Computed values

hybrid DFT (HSE06) run on tetragonal BeAg2TiSe4 in #82, at 2 GPa finished: lowest q = 0 optical phonon frequency ν_opt (minus sign if imaginary) = 28.83 1/cm
DFT-PBEsol run on rhombohedral AlFeB2O6 in #148 (remark: not the ground state) finished: lowest q = 0 optical phonon frequency ν_opt (minus sign if imaginary) = 221.5 1/cm
r²SCAN+D3(BJ) run on alpha-SnO, ε_[110] = -3%, uniaxial finished: lowest q = 0 optical phonon frequency ν_opt (minus sign if imaginary) = 116.3 1/cm
DFT-PBEsol run on cubic ScRu3C in #221 finished: lowest q = 0 optical phonon frequency ν_opt (minus sign if imaginary) = 126.7 1/cm, λ = 0.271, electronic MFP λe (T = 300 K) = 8.704 nm
DFT-PBEsol run on cubic RuAgGaAl in #216 finished: lowest q = 0 optical phonon frequency ν_opt (minus sign if imaginary) = 123.5 1/cm
PET-OMat-S (machine-learned potential) run on orthorhombic Cd5Hg2S6Se in #44, ε_[100] = -1%, uniaxial finished: lowest q = 0 optical phonon frequency ν_opt (minus sign if imaginary) = 22.45 1/cm
DFT (r2SCAN) run on trigonal Ba3OSe2 in #164 finished: lowest q = 0 optical phonon frequency ν_opt (minus sign if imaginary) = 47.12 1/cm
hybrid DFT (HSE06) run on Ti2MoNi in P4/mmm finished: lowest q = 0 optical phonon frequency ν_opt (minus sign if imaginary) = 88.53 1/cm